DFT results

We ran PET-OMAD-S (machine-learned potential) on Sb2InGaSe4Te2 (space group Cm, No. 8) (remark: doubtful: it includes the strain energy of another functional's geometry) and found that its mixing energy relative to SbGaSe2Te and SbInSe2Te in the Cm structure is -2.953 meV atom⁻¹.